First-principles data

## TeEt2 adsorbed on bare Cu(111), coverage 1.14 per nm², intact
rev-vdW-DF2 results
remark: the same calculation in r2SCAN+rVV10 missed its lab check
adsorption energy (negative if bound): -1.30 eV

## EtCOOH adsorbed on amorphous Si2N2O with 1.7 NH2, 3.4 OH and 3.4 NH per nm², coverage 0.85 per nm², intact
ωB97M-V//r2SCAN+rVV10 results
remark: not checked against measurements; one small patch, and a learned potential made the glass; the surface is metastable, as it has a lower form
adsorption energy (negative if bound): -0.95 eV

## SiH₄ on wurtzite ZnO(0001) fluorinated with 5.6 nm⁻² bridging F, coverage 0.92 per nm², intact
HSE06-D3//r2SCAN+rVV10 results
remark: not checked against measurements; the slab has an unscreened polarization field; a bond of the surface opens
adsorption energy (negative if bound): -0.53 eV

## Si₂Cl₆ adsorbed on 4H-SiC(0001) with monolayer H termination of the top Si atoms, coverage 1.02 per nm², intact
HSE06-D3//r2SCAN+rVV10 results
remark: not checked against measurements
adsorption energy (negative if bound): -0.58 eV

## acetylacetone (enol) adsorbed on bare α-quartz SiO2(0001), closed by siloxane bridges, coverage 0.70 per nm², intact
rev-vdW-DF2//r2SCAN+rVV10 results
remark: not checked against measurements
adsorption energy (negative if bound): -0.44 eV

## RuO₃/Ru(0001) adsorption system
optB88-vdW//rev-vdW-DF2 results
remark: the same calculation in rev-vdW-DF2 missed its lab check
adsorption energy (negative if bound): -4.88 eV
formation energy (against Ru(s), H2O(g) and H2(g)): 0.88 eV

## SiCl₃CH₃ on the Si-terminated C49-TiSi₂(021) surface (a < c < b)
RPBE//rev-vdW-DF2 results
remark: the same calculation in rev-vdW-DF2 missed its lab check
adsorption energy (negative if bound): 0.17 eV
formation energy (against CH4(g), SiH4(g), HCl(g) and H2(g)): -1.79 eV

## AlH(CH₃)Br adsorbed on the Al-terminated Al₃Ti(110) surface
optB88-vdW//rev-vdW-DF2 results
remark: the same calculation in rev-vdW-DF2 missed its lab check
adsorption energy (negative if bound): -1.81 eV
formation energy (against Al(s), HBr(g), CH4(g) and H2(g)): -2.03 eV